Calculated properties

| Crystal | Case | Method | Remark | Result |
|---|---|---|---|---|
| clean GaAs(001)(2×4)-β2 | reaction AsH2C(CH3)3(g) → AsHC(CH3)3* + H* (dissociative adsorption) at the two atoms of one dimer (bare As and bare As), for a top dimer in a 2.55 nm² periodic cell | r²SCAN+rVV10 | - | zero-point correction to the transition-state energy (relative to the separated reactants) -0.07 eV; zero-point correction to the reaction energy (from the separated reactants to the product) -0.02 eV |
| La2O3 glass | reaction La-O + H2 → La-H + H-O of one molecule with one La-O bond, for one 2.44 Å bond chosen for a low-energy transition state, attacked La bonded to 6 O, leaving O bonded to 4 La at 90°, 119° and 137° to that bond | r²SCAN+rVV10 | a learned potential made the glass; the attacked bond doesn't fully break | zero-point correction to the transition-state energy (relative to the free gas and the empty glass) 0.10 eV |
| HfAl2O5 glass | reaction Hf-O + H2 → Hf-H + H-O of one molecule with one Hf-O bond, reaction at one typical 2 Å bond, where the attacked Hf has 7 O ligands and the departing O binds 1 Al and 2 Hf at 103° and 121° to that bond | r²SCAN+rVV10 | a learned potential made the glass; the attacked bond doesn't fully break | zero-point correction to the transition-state energy (relative to the free gas and the empty glass) 0.15 eV; zero-point correction to the reaction energy (from the free gas and the empty glass) 0.25 eV |
| Si0.5Ge0.5(100)-(2×1), with one Cl on each dimer atom | etch step (*Si)GeCl3 + Cl(g) → *Si• + GeCl4(g) (Cl• breaking the last Ge-Si back bond, from the Ge side; once the site has reacted with 2 Cl2), at a site where one Ge atom starts bonded to Cl at 2.17, Cl at 2.17, Cl at 2.17, Si at 2.52 Å, 1.22 nm² cell | r²SCAN+rVV10 | includes the strain of a crowded layer; one random arrangement of the alloy; without the halogen atom's spin-orbit coupling | zero-point correction to the transition-state energy (relative to the separated reactants) 0.00 eV; zero-point correction to the adsorption energy before reaction 0.01 eV; zero-point correction to the reaction energy (from the separated reactants to the separated products) 0.01 eV |
| β-Si3N4(0001) with 6.0 surface NH2 and 6.0 surface NH species per square nanometre | reaction N-H* + Co(iPr-amd)2 → N-Co(iPr-amd)* + HiPr-amd (first ligand exchange; iPr-amd = N,N'-diisopropylacetamidinato), 1.50 nm² surface cell | r²SCAN+rVV10 | a structure isn't fully relaxed | zero-point correction to the transition-state energy (relative to the separated reactants) -0.09 eV; zero-point correction to the adsorption energy before reaction 0.00 eV; zero-point correction to the reaction energy (from the separated reactants to the separated products) 0.02 eV |
| amorphous sp²-bonded BN | reaction B-N + HCl → B-Cl + H-N of one molecule with one B-N bond, at one 1.44 Å bond picked as typical, with the attacked B bonded to 3 N, and the leaving N to 3 B at angles of 110° and 119° to the bond | r²SCAN+rVV10 | the glass is a bond-switching model; the highest of 2 saddles; a higher saddle may lie on the way | zero-point correction to the transition-state energy (relative to the free gas and the empty glass) 0.01 eV |